Formula  Space group  Theory  a-axis lattice constant [Å]  Unit-cell parameter c [Å]  Theoretical density [g/cc]  avg. NN distance r_NN [Å]
LaSi2TaO8  I-4m2  r²SCAN  6.880  5.985  5.910  1.739
Nb4Si3GeSe4  #121  r²SCAN+D3(BJ)  4.867  18.64  6.353  2.582